Simulation summary

1. As3SeZr2 in P4mm, neutral As antisite on the Se site, pure-element reservoirs, 24-atom supercell: DFT (PBE) formation energy 0.63 eV
2. AgCd5In2 in I4/mmm: SevenNet-0 (machine-learned potential) volume 23.0 Å³/atom
3. ordered HgS0.8Se0.2 in I-4m2, (100) surface plane, 4.2 Å slab: DFT (PBEsol) mean distance to the nearest neighbour 2.474 Å, distance between the film's outermost nuclei 2.971 Å, shortest distance between two atoms 2.452 Å
4. MnV in Pm-3m, (110) surface plane, 9.9 Å slab: DFT-LDA (remark: doubtful) density of states within about 0.2 eV of the Fermi level 0.881 states/eV per atom
5. ordered Sc0.5Al0.5N in P4/mmm, (110) surface plane, 8.6 Å slab: DFT (PBEsol) mean distance to the nearest neighbour 2.067 Å, distance between the film's outermost nuclei 6.550 Å, shortest distance between two atoms 1.974 Å
6. Na2Zn2O3 in P21/c, neutral O vacancy (3-fold site), 28-atom cell, from the pure elements: PBEsol+D3(BJ) (remark: doubtful: it includes the strain energy of another functional's geometry) formation energy 4.11 eV
7. 1T-Te2Zr in P-3m1, Sb substituting for Te, 1 of 18 replaced: PET-MAD-S 1.6 (machine-learned potential) (remark: doubtful: it includes the strain energy of another functional's geometry) substitution energy 1.53 eV
8. Lu3ScS4 in Pm-3m: DFT (r2SCAN) formation energy -2.11 eV/atom
9. rhombohedral GaLaO3 in R-3c, (11-20) surface plane, 11.2 Å slab: revPBE+D3(BJ) ionization potential 6.04 eV
10. Al2N4NbO2Ta in P1: DFT (PBEsol) theoretical widest gap near the Fermi level 2.896 eV, theoretical gap between filled and empty levels 2.896 eV
11. AlAs2In2P in Cm, neutral As antisite on the Al site, pure-element reservoirs, 30-atom supercell: PBE+D3(BJ) (remark: doubtful: it includes the strain energy of another functional's geometry) formation energy 2.09 eV
12. ordered Zr1.5Ti0.5N in Amm2, (010) surface plane, 3.8 Å slab: DFT (r2SCAN) density of states within about 0.2 eV of the Fermi level 0.869 states/eV per atom